Computed values

According to r²SCAN+rVV10, the reaction [C5H4N]* + MoF6 → F* + [C5H4N]MoF5* at a full inhibitor layer of pyridine (bound by pyridine → C5H4N* + ½ H2; 4.7 per nm²) on bare W(110) (1.48 nm² cell) (remark: not checked against measurements) has an E(adsorbed products) − E(separated reactants) of -1.28 eV.
According to RPBE, diffusion of O along the fcc Cu Σ5 (310)[001] symmetric tilt GB (remark: the same calculation in r2SCAN missed its lab check) has an interstitial O migration energy along [001] of 0.27 eV and an interstitial O migration energy along [1-30] of 0.60 eV.
At the HSE level, the tin–vacancy pair in diamond cubic silicon (Fd-3m, No. 227) (charge 0, spin 1, about D3d symmetry, nucleus: Si with 4 Si at 2.35 to 2.36 Å, 3.89 Å from the atom with the most spin, mean of 12 alike) (remark: the ground state is unsure; the isotropic part lacks core polarization) shows a ²⁹Si isotropic hyperfine coupling constant of -4.12 MHz and an anisotropic HF interaction constant b for ²⁹Si (defined by A∥ = a + 2b) of -1.40 MHz.
At the r²SCAN+rVV10 level, the rock-salt polymorph of MgO (stress-free, space group Fm-3m) (remark: not checked against measurements) shows an O character of the VBM of 0.98, an O contribution to the conduction band minimum of 0.51 and a Mg contribution to the conduction band minimum of 0.49.
According to HSE06 (relaxed in HSE06), substitutional N on the O site in amorphous In-Zn-O (In:Zn = 1:1) (site: O, original neighbors: Zn 1.93 Å, Zn 1.95 Å, In 2.05 Å, Zn 2.18 Å) (remark: a learned potential made the glass; not checked against measurements, and a related check on crystals missed; one site in one model) has a transition level ε(+/0) measured down from the CBM of 0.36 eV, a transition level ε(0/-) measured down from the CBM of 0.51 eV, a transition level ε(+/-) measured from the VBM of 1.61 eV, a transition level ε(+/0) measured from the VBM of 1.68 eV and a transition level ε(0/-) measured from the VBM of 1.54 eV.
According to r²SCAN, a Ga atom (bonded to 4 O; 3.55 Å from the defect) at an O vacancy holding two H (charge +2; as one H on metal and a hydroxyl; the missing O was bonded to 2 Ga and 1 Zn; nearest metals Ga at 2.0 Å, Zn at 2.1 Å, Ga at 2.5 Å, Ga at 3.1 Å and In at 3.4 Å) in amorphous form of InGaZnO₄ (remark: such values missed their lab check; a learned potential made the glass) has a gallium-71 quadrupolar coupling C_Q of 19.6 MHz and an asymmetry parameter η of the electric field gradient tensor of 0.21.
At the PBEsol + Boltzmann transport with a constant mean free path level, CaNi₂As₂ (I4/mmm, No. 139) (r2SCAN-relaxed structure) (remark: the same calculation in r2SCAN missed its lab check) shows an apparent carrier concentration from the magnitude of the mean Hall coefficient at 295 K of 5.64 ×10²² cm⁻³ and a Hall mobility μH at 295 K per nanometer of mean free path of 0.911 cm²/Vs.
At the r²SCAN ΔSCF on r²SCAN+rVV10 geometries level, an O atom (in a molecule with no bond to the surface; bonded to H and C; accepting an H bond from O, donating an H bond to O) of intact adsorbed BuOH on amorphous SiO₂ surface with OH at an areal density of 4.1 nm⁻² (adsorbed at a surface density of 0.69 × 10¹⁴ per cm²) (remark: its lab check passed, but had no case like this; one small patch, and a learned potential made the glass; the surface is metastable, as it has a lower form) shows an O 1s core-electron binding energy (CEBE) from the adsorbate-free substrate's vacuum level on a scale anchored to one measured line of 538.46 eV, a ΔBE(O 1s) vs. the substrate peak of 0.26 eV, an O 1s CLS in the initial-state approximation, relative to the substrate peak of -0.07 eV and a final-state contribution to the O 1s core-level shift relative to the substrate peak of 0.33 eV.
According to harmonic transition-state theory on r²SCAN+rVV10//rev-vdW-DF2, the reaction Al(CH3CH(CH2)CH3)Cl* → AlCl* + CH3CH(CH2)CH3* on Al/Rh-terminated RhAl(110) (remark: the same calculation in rev-vdW-DF2 missed its lab check on barriers) has a log10 k_fwd (s⁻¹) at 200 °C of 9.0, a log10 k_fwd (s⁻¹) at 300 °C of 9.6, a log10 k_fwd (s⁻¹) at 400 °C of 9.9 and a log10 of the reverse rate coefficient in s⁻¹ per surface site at 300 °C, for unit coverages of the reacting species of 9.2.
According to B2GP-PLYP-D3(BJ)//ωB97X-D3(BJ), the ionizing electron–RhBr(CO) collision producing RhBr + CO⁺ + 2e in the gas phase (remark: not checked against measurements) has a thermochemical threshold at 0 K of 15.96 eV.
At the PBE0-D3(BJ)//ωB97X-D3(BJ) level, the gas-phase protolysis MoCp(CO)2(NO) + CH3OH → Mo(CH3O)(CO)2(NO) + CpH (remark: the same calculation in ωB97M-V missed its lab check on activation energies; the saddle lies below the separated products) shows a singlet TS enthalpy relative to isolated reactants (T = 298 K) of 114.4 kJ mol⁻¹.
At the r²SCAN-D4//ωB97X-D3(BJ) level, gaseous Rh(Me-amd)(CO)2 (name: dicarbonyl(N,N'-dimethylacetamidinato)rhodium) (remark: not checked against measurements) shows a vertical ionization energy of 7.47 eV, an IP_ad of 7.11 eV, an adiabatic electron affinity (EA_a) of 0.54 eV and a vertical detachment energy of the anion of 1.47 eV.
According to r²SCAN+rVV10, a top Zr atom (originally bonded to 6 F) carrying 1 hfac (the surface has 1 F fewer) on ZrF₄ in amorphous form (periodic surface cell, 1.39 nm² in area) (remark: one site of one small amorphous model) has an atoms-in-molecules (AIM) Bader charge of Zr of 2.86 e, a combined Bader charge of the ligands of -0.65 e, a displacement of the Zr atom toward the vacuum of 0.20 Å, a shortest surface bond of the Zr atom of 2.15 Å and a number of remaining Zr–surface bonds of 5.
According to r²SCAN-D4//ωB97X-D3(BJ), the gas-phase DEA reaction TaO(OH)₂ + e⁻ → Ta(OH)₂⁻ + O (remark: not checked against measurements) has a thermochemical threshold at 0 K of 7.79 eV.
According to ωB97X-D3(BJ), gaseous InH2(NHMe) (name: dihydrido(methylamido)indium) has an In–H distance (center to ligand) of 1.709 Å, an indium–nitrogen distance of 2.005 Å, a H-In-H bond angle of 130 °, a smallest angle subtended at indium by its hydrogen and nitrogen neighbours of 114 ° and a maximum bond angle θ(H-In-N) of 116 °.
According to ωB97M-V//ωB97X-D3(BJ), the gas-phase ion-pair formation e⁻ + SiMe3(NHSiMe3) → SiMe3⁺ + NHSiMe3⁻ + e⁻ (remark: not checked against measurements) has a thermochemical threshold at 0 K of 9.29 eV.
According to PBEsol on r²SCAN+rVV10 geometries, bulk polar orthorhombic (Pca21) ZrO2 (remark: not checked against measurements) has a relative energy with the bulk monoclinic (P21/c) phase set to zero of 52.3 meV per cation.
According to ωB97M-V//ωB97X-D3(BJ), gaseous HNMe2 (name: dimethylamine) has a ΔE_relax (cation, neutral geometry → cation geometry) of -0.68 eV.
At the transition-state theory on optB88-vdW//r²SCAN+rVV10 level, the reaction [C5H7O2]* + Ru(C6H6)(chd) → [C5H7O2]Ru(C6H6)* + chd (Ru(C6H6)(chd) = (benzene)(1,3-cyclohexadiene)ruthenium) at a full inhibitor layer of acetylacetone (enol) (bound by Hacac → C5H7O2* + ½ H2; 3.4 per nm²), less one molecule per cell, on bare TiN(100) surface (in-plane cell area 1.78 nm², pressure of the gas 10 Pa) (remark: not checked against measurements; a higher saddle may lie on the way; from a constrained structure, not a true saddle; its electronic state is in doubt; with estimated vibrations) shows a log10 of the forward rate constant from the adsorbed state (s⁻¹) at 250 °C of -15.5.
At the GGA-PBEsol level, the band of the N-H stretch of hydrogen-bonded NH bonded to two Si (2 modes per cell) at the reacting site after the step N-H* + SiMe2(NMe2)2 → N-SiMe2(NMe2)* + HNMe2 on β-Si₃N₄(0001) functionalized with NH₂ at 6.0/nm² and NH at 6.0/nm² (computational cell 1.5 nm² in area) (remark: not checked against measurements; the product may have lower forms) shows an integrated IR absorption intensity per cell, polarised along the surface normal of 79 km/mol.
According to harmonic transition-state theory on rev-vdW-DF2, C₂H₄* → 2 CH₂* on Ni(111) (remark: this method missed its lab check on barriers) has a log10 k_fwd (s⁻¹) at 200 °C of 3.8, a log10 k_fwd (s⁻¹) at 300 °C of 5.4, a log10 k_fwd (s⁻¹) at 400 °C of 6.5, a log10 of the reverse rate coefficient in s⁻¹ per surface site at 300 °C, for unit coverages of the reacting species of 7.7 and a log10 of the reactive sticking coefficient at 300 °C of -1.6.
At the HSE level, substitutional N at the O site in amorphous Ga₂O₃ (O site, first coordination shell in the undefected structure: 3 Ga at 1.83, 1.93, 1.95 Å) (remark: a learned potential made the glass; not checked against measurements, and a related check on crystals missed; one site in one model) shows a ΔE_rxn of O vacancy filling (½N₂ reference, charge 0 → -1, EF = EC, negative when favored) of -1.41 eV and a ΔE_rxn of O vacancy filling (½N₂ reference, charge +2 → -1, EF = EC, negative when favored) of -2.54 eV.
According to PBE0-D3(BJ)//ωB97X-D3(BJ), the reaction SiF₂(NH₂)(g) + e⁻ → SiF(NH₂)(g) + F⁻(g) (remark: not checked against measurements) has a thermochemical threshold at 0 K of 1.32 eV.
At the r²SCAN level, nickel monosilicide (Pnma, No. 62) (structure type MnP, b < a < c, biaxial tension with εxx = εyy and σzz = 0, z ⊥ (001)) shows a stored elastic energy when biaxially strained by 14% of 241.9 meV atom⁻¹.
At the TASK level, a Si dangling bond (backed by three Si, a model of the Pb1 centre) near the interface of SiO₂ layer on Si(001) (distance from interface 2 into the Si: 0.7 Å) (remark: one site in one model; shallow levels aren't counted) shows a stable charge state at the Si VBM of 0.00 e and an equilibrium charge state at EF = EC in Si of -1 e.
According to PBE0-D3(BJ)//ωB97X-D3(BJ), the gas-phase dissociation CrO2HEt → CrO2H + C2H5 (remark: not checked against measurements; the double hybrid and the other functionals disagree) has a bond dissociation energy at 0 K of 2.26 eV.
According to optB88-vdW//rev-vdW-DF2, scission of a ring bond in cyclo[CCCCH(O)CH]*, yielding CCHCH(O)CC*, on Ru(10-15) (remark: the same calculation in rev-vdW-DF2 missed its lab check) has a transition-state energy relative to the adsorbed reactant of 0.72 eV.
At the r²SCAN-D4//ωB97X-D3(BJ) level, the gas-phase dissociative ionization e⁻ + TaCl(NMe2) → Ta(NMe2)⁺ + Cl + 2 e⁻ (remark: not checked against measurements; a ground state's spin is unsure) shows a thermochemical threshold at 0 K of 11.55 eV.
According to PBEsol on r²SCAN geometries, Ag impurity in tungsten carbide (P-6m2, No. 187) (rich limits from the elemental reference phases or the onset of spontaneous vacancy formation, neglecting secondary compound phases) (remark: the same calculation in r2SCAN missed its lab check; this route is in doubt) has an activation energy for C-vacancy-mediated diffusion at equilibrium under W-rich conditions, referenced to the most stable site of 8.78 eV and a Q (V_C mechanism, equilibrium, C-rich, from the most stable site) of 10.26 eV.
According to r²SCAN on r²SCAN+rVV10 geometries, a surface Al atom (bonded to 6 Ni and 3 Al, and to N of the adsorbate; 0.2 Å above the adsorbate-free surface's top heavy atom) beside intact adsorbed SiH3(NEt2) on bare NiAl(110) surface (adsorbed at a surface density of 1.08 × 10¹⁴ per cm²) has a net Bader charge of the aluminum atom in the ground state of 1.78 e and a Bader atomic charge q(Al) in the core-hole final state, hole charge counted of 0.36 e.
At the LAK on r²SCAN geometries level, a Zn atom (neighbours O at 1.99, 1.99, 2.07, 2.14 and 2.31 Å; H at 1.80 Å; nearest metal Zn at 2.50 Å; 1.8 Å from the defect) at interstitial H (charge 0; as H on metal; nearest metals Zn at 1.8 Å, Zn at 1.8 Å, Zn at 1.8 Å, In at 2.9 Å and Zn at 3.3 Å) in amorphous mixed oxide of indium, gallium and zinc in the atomic proportions 5:1:6 (remark: a learned potential made the glass; the structure isn't a minimum in HSE06; the isotropic part lacks core polarization; this form is never the stable one in HSE06) shows a contact hyperfine coupling to the Zn-67 nucleus of -27.1 MHz, a ⁶⁷Zn hyperfine coupling Axx (smallest-magnitude principal value) of -19.2 MHz, a principal ⁶⁷Zn hyperfine coupling constant of intermediate magnitude of -24.5 MHz and a zinc-67 principal hyperfine parameter A of largest magnitude of -37.7 MHz.
At the RPBE//rev-vdW-DF2 level, the reaction Mo(PhEt)* + O* → Mo* + cyclo[C(CH2CH3)(O)CHCHCHCHCH]* on Mo(321) (PhEt: ethylbenzene) (remark: this method puts whole depositions too far uphill) shows a ΔE of reaction with adsorbates at infinite separation of 1.46 eV.